CuAl2-type Ta$_2$Ni | DFT (r2SCAN) | colour CIELAB (L*) 81 | colour CIELAB (a*) -1 | colour CIELAB (b*) 7 | colour CIELAB (C*) 7
Sc3Mg3PtAu2 (P-62m) | DFT (r2SCAN) | colour CIELAB (L*) 78 | colour CIELAB (a*) 4 | colour CIELAB (b*) 3 | colour CIELAB (C*) 5
rhombohedral Ti$_2$V$_3$Cr (R$\bar{3}$m) | DFT (r2SCAN) | colour CIELAB (L*) 83 | colour CIELAB (a*) 0.00 | colour CIELAB (b*) 3 | colour CIELAB (C*) 3
hexagonal CaZn$_2$ (P6/mmm) | DFT (r2SCAN) | colour CIELAB (L*) 86 | colour CIELAB (a*) 3 | colour CIELAB (b*) 0.00 | colour CIELAB (C*) 3